InMnBr3 (R3m)
functional: GGA-PBEsol
remark: not the ground state
volume: 29 Å³ per atom

ZrWSiN (R3m)
functional: PET-OMat-S (machine-learned potential)
bulk modulus: 167 GPa